Computed values

vdW-DF-cx predicts that hexagonal LuNi₃Si₂ (#191) has a density of states within about 0.2 eV of the Fermi energy of 0.675 states/eV per atom.